Calculations on a complex of a hydrogen interstitial and nitrogen on the oxygen site (H(i)–N(O)) in HfO2 (hafnium oxide) in Pca2_1, #29 (q = +1, S = 1/2, 3-fold coordinated O site with a mean Hf–O distance of 2.10 Å, approximate C1 symmetry) with r2SCAN on HSE06 geometries (remark: this charge is never the stable one; the electron may be partly the host's own) yield a sum of H atomic spin populations of 0.03 electrons, a sum of Hf atomic spin populations of 0.01 electrons, a sum of N atomic spin populations of 0.60 electrons and a sum of O atomic spin populations of 0.37 electrons.
With rev-vdW-DF2, we obtain for In at one N site 0.8 Å deep in the N-terminated ε-TaN(10-11) slab (In moves off-site on relaxation) (remark: this method missed its lab check on pure metals; reference state: metastable, as a structure with a displaced host atom lies over 1 eV lower) a ΔE_seg (this site minus the equivalent site at 4.8 Å depth) of -9.20 eV.
Calculations on the reaction Si2H6(g) → SiH3* + SiH3* (dissociative adsorption; SiH3 goes to the P atom and SiH3 to the In atom) at the two atoms of one dimer (bare In and bare P) on clean InP(001)-(2×4) with surface heterodimers (2.77 nm² surface cell) with RPBE//r2SCAN+rVV10 (remark: not checked against measurements) yield a ΔE_rxn from the separated reactants to the product, at the most favourable site found of -0.58 eV.
Calculations on Si/Ni(100) (single adatom) with transition-state theory on RPBE (remark: the same calculation in r2SCAN+rVV10 missed its lab check on barriers; the prefactor is assumed, and may be tenfold off) yield a rate constant kex(25 °C) per path for exchange with a surface atom of 14 s⁻¹, a rate constant kex(100 °C) per path for exchange with a surface atom of 3100 s⁻¹, a rate constant kex(250 °C) per path for exchange with a surface atom of 1.5e+06 s⁻¹ and a rate constant kex(400 °C) per path for exchange with a surface atom of 4.7e+07 s⁻¹.